First-principles data

SOGGA11 predicts that VCr2Rh5 (I4/mmm) has a mean density of states in a window of roughly ±0.4 eV centred on E_F of 1.079 states/eV per atom, an electron spin polarization in an energy window around E_F of 19.39 % and a maximum local spin moment of 1.029 μB.
DFT (r2SCAN) predicts that a Pt substitutional on Fe (Pt_Fe) (next to 4 Fe and 4 Ga) in D03 Fe3Ga (site fraction 1/24) has an electron spin polarization in an energy window around E_F of -50.40 %, a total magnetic moment per cell of 58.89 μB and a maximum local spin moment of 2.824 μB.
optB88-vdW predicts that MgZrRh (Pnma) has a mean density of states in a window of roughly ±0.4 eV centred on E_F of 0.607 states/eV per atom.
DFT (r2SCAN) gives the (100) surface of MgLa2SiO6 (I4/m) (8.0 Å film) an IP of 6.18 eV.